Ga2TeS2 (Cc, no. 9), missing Te atom | HSE06 | (+2/0) CTL above the VBM 0.91 eV | (+2/0) CTL below the CBM 1.62 eV | (0/-2) CTL above the VBM 1.74 eV | (0/-2) CTL below the CBM 0.79 eV